First-principles data

Task: estimate the r2SCAN result for Hg4 S1 Se2 Te1 (space group R3m) (+1.5% biaxial strain in (10-10), no Poisson relaxation).
Answer: average nearest-neighbor distance 2.682 Å, minimum distance from Te to its nearest neighbors 2.813 Å and longest center-to-vertex distance in the Te coordination polyhedron 2.866 Å

Q: What does HSE06 give for In5As3S3 (space group Pmm2) (+3.6% biaxial strain in the (010) plane, other dimensions held)?
A: The average nearest-neighbor distance is 2.541 Å, the minimum distance from S to its nearest neighbors is 2.401 Å and the longest center-to-vertex distance in the S coordination polyhedron is 2.599 Å.

Q: What does HSE06 give for Hg3 S1 Te3 Zn1 (space group R3m) (applied [11-20]–[0001] shear of +1.8%)?
A: The average nearest-neighbor distance is 2.593 Å, the minimum distance from Hg to its nearest neighbors is 2.634 Å and the longest center-to-vertex distance in the Hg coordination polyhedron is 2.888 Å.

Task: estimate the PBEsol result for As1 S3 Tl3 (space group R3m) (+1.6% biaxial strain in (0001), no Poisson relaxation).
Answer: average nearest-neighbor distance 2.591 Å, minimum distance from As to its nearest neighbors 2.272 Å and longest center-to-vertex distance in the As coordination polyhedron 2.272 Å

Task: estimate the r2SCAN result for Sr3Ru2O7 (space group I4/mmm) (+1.8% shear strain between [110] and [001]).
Answer: average nearest-neighbor distance 2.119 Å, minimum distance from O to its nearest neighbors 1.969 Å and longest center-to-vertex distance in the O coordination polyhedron 1.993 Å

Q: What does r2SCAN+D3(BJ) give for C8H6Se2 (space group P21/c) (on the lattice of C8H6S2)?
A: The average nearest-neighbor distance is 1.214 Å and the mean distance between the selenium site and the 2 closest atoms is 1.866 Å.

Q: What does rVV10 give for AgH4C2N3Se2 (space group P2_1/c) (constrained to the AgH4C2N3S2 lattice)?
A: The average nearest-neighbor distance is 1.345 Å and the average first-shell bond length around the Se site is 1.866 Å.

Task: estimate the r2SCAN result for TaV2C2 (space group R-3m) (+1.6% biaxial strain in the (11-20) plane, other dimensions held).
Answer: average nearest-neighbor distance 2.075 Å, minimum distance from V to its nearest neighbors 2.036 Å and longest center-to-vertex distance in the V coordination polyhedron 2.052 Å

Q: What does PBEsol give for C1 Fe1 Si1 (space group C2/m) (constrained to the FeBSi lattice)?
A: The average nearest-neighbor distance is 1.902 Å and the average first-shell bond length around the C site is 1.507 Å.

Task: estimate the r2SCAN result for Ge3 O4 (space group Pbam) (applied [100]–[010] shear of +2.25%).
Answer: average nearest-neighbor distance 1.927 Å, minimum distance from O to its nearest neighbors 1.897 Å and longest center-to-vertex distance in the O coordination polyhedron 2.012 Å

Task: estimate the PBEsol result for F3 V1 (space group Pm-3m) (90° spin spiral).
Answer: average nearest-neighbor distance 1.918 Å

Task: estimate the r2SCAN result for TaPt2Pd (space group Pmmn) (+1.6% biaxial strain in the (001) plane, other dimensions held).
Answer: average nearest-neighbor distance 2.776 Å, minimum distance from Ta to its nearest neighbors 2.773 Å and longest center-to-vertex distance in the Ta coordination polyhedron 2.854 Å